DFT results

Within DFT (r2SCAN), Y4AsN3 [Pm-3m, No. 221] is found to have an E_f of -1.52 eV atom⁻¹.
CuHfSn [P63mc] was studied in DFT (PBEsol), where its E_f equals -0.33 eV atom⁻¹.
Within r²SCAN+rVV10, NbCo2B2 [I4/mmm, No. 139] is found to have an E_f of -0.51 eV atom⁻¹.
Within DFT (PBEsol), MgGa2GeO6 [R3, No. 146] is found to have an E_f of -2.06 eV atom⁻¹.
Within RPA@r²SCAN, Si3GeO8 [P2, No. 3] is found to have an E_f of -2.61 eV atom⁻¹.
Ca2TlIO6 [R3, No. 146] was studied in LAK (remark: doubtful: it includes the strain energy of another functional's geometry), where its E_f equals -1.84 eV atom⁻¹.
Ba3GaN3 [P6_3/m, No. 176] was studied in DFT (PBEsol), where its E_f equals -0.63 eV atom⁻¹.
Within DFT (PBEsol), Zr2Ti2C3 [R-3m] is found to have an E_f of -0.80 eV atom⁻¹.
Within vdW-DF2, CsRbGa2S4 [C2] is found to have an E_f of -1.17 eV atom⁻¹.
Within DFT (PBEsol), ZrPtCoZn [I-4m2, No. 119] is found to have an E_f of -0.54 eV atom⁻¹.
IrPS [Pmn2_1, No. 31] was studied in DFT (PBEsol), where its E_f equals -0.79 eV atom⁻¹.
Within vdW-DF-cx, LaPtIrP2 [I-4m2, No. 119] is found to have an E_f of -0.87 eV atom⁻¹.
Within MACE-MPA-0 (machine-learned potential), HfPdNiAl [P6_3mc, No. 186] is found to have an E_f of -0.72 eV atom⁻¹.
Within DFT (r2SCAN), ZrNi2Zn3 [P6/mmm, No. 191] is found to have an E_f of -0.36 eV atom⁻¹.
Within PET-MAD-S 1.6 (machine-learned potential), IrPtCu6 [P4/mmm, No. 123] is found to have an E_f of -0.05 eV atom⁻¹.
Cu3Al [I4/mmm, No. 139] was studied in rSCAN (remark: doubtful: it includes the strain energy of another functional's geometry), where its E_f equals -0.19 eV atom⁻¹. Experiment gives Cu3Al (phase not stated) a formation enthalpy of -16.8 kcal/mol (298 K).
β-NiAs2 was studied in TM, where its E_f equals -0.29 eV atom⁻¹.
Mn2CuMoO6 [R3, No. 146] was studied in r²SCAN-L (remark: doubtful: it includes the strain energy of another functional's geometry), where its E_f equals -1.69 eV atom⁻¹.
VNb3C2N2 [P4/mmm, No. 123] was studied in DFT (PBEsol), where its E_f equals -0.86 eV atom⁻¹.
Within SCAN+rVV10, Al5N2P3 [Imm2] is found to have an E_f of -0.92 eV atom⁻¹.
Within BEEF-vdW, Cs2Bi2O5 [P1, No. 1] is found to have an E_f of -1.31 eV atom⁻¹.
Within DFT (PBEsol), Hg4CdS5 [I-4m2] is found to have an E_f of -0.26 eV atom⁻¹.
Within DFT (r2SCAN), NiAl4Sn [P4/mmm, No. 123] is found to have an E_f of -0.18 eV atom⁻¹.
Cu2GeO3 [Cc, No. 9] was studied in optB88-vdW, where its E_f equals -0.95 eV atom⁻¹.